With MACE-MPA-0 (machine-learned potential), we obtain for Ti3CdZnO8 (#160) an E_f of -2.6 eV per atom.